Calculated properties

Mn2Al13 (P-1) by r²SCAN → average energy of a set of vacancies 0.83 eV
Li5Mn2Fe3O10 (C2/c) by r2SCAN+U → volume 9 Å³ per atom
Cu16Cd8TiSn7Te32 (I-42m) by HSE → calculated band gap E_g 0.8 eV
A15 V3Ge (Pm-3n) by r2SCAN+rVV10 (remark: the magnetic order is undecided) → largest local moment 0.12 Bohr magnetons, net magnetization 0.11 T, Fermi-level spin polarization magnitude 33 %, E(lowest non-FM order) − E(FM) 1 meV per magnetic atom
PaCu2Ga2 (P4/nmm) by r²SCAN → compression modulus 130 GPa
ordered Cd0.2Zn0.8Te0.8Se0.2(010) surface (Imm2) by r2SCAN+rVV10 → E_surf 0.4 J/m2
ordered Sn0.125Ge0.875Te (R3m), interstitial F atom by the study of a defect (r2SCAN+rVV10, against HSE06's band edges) → E_form (mid-gap Fermi level, growth conditions favoring the defect) 0.90 eV, interstitial formation energy at mid-gap (elemental reference) -2.55 eV
Sr7Cu16MgO24 (Cm) by r2SCAN+U → magnetic moment 0.0 μB/atom
SrMg4Ag (Cmcm) by r²SCAN → rigidity modulus 15 GPa, E 40 GPa
LiSrMgGaS4 (I-4) by r²SCAN → volume 22 Å³ per atom
Hf2PbC MAX phase(0001) surface by r²SCAN → r2SCAN E_ads(H2O, molecular) -0.88 eV
CaCuO2 (P4/mmm), temperature: 300 by Boltzmann equation in PET-OMat, on a structure that the potential relaxed and DFT didn't (remark: without scattering by spins) → average κ_L at 300 K (MLIP, BTE) 6.93 W/m·K, lattice contribution to the thermal conductivity at 300 K, maximum over all directions (Boltzmann transport, machine-learnt potential) 8.26 W/m·K, lowest principal lattice thermal conductivity (LTC) at 300 K from a phonon BTE calculation with a machine learning potential (MLP) 4.29 W/m·K, highest-to-lowest directional ratio of lattice thermal conductivity κ_l at 300 K obtained by solving the BTE with a machine learning potential (MLP) 1.93, direction-averaged LTC in the isotopically pure limit at 300 K (MLP-based phonon BTE) 7.00 W/m·K, lattice thermal conductivity along the a axis at 300 K from the Boltzmann transport equation with a machine learning interatomic potential 8.26 W/m·K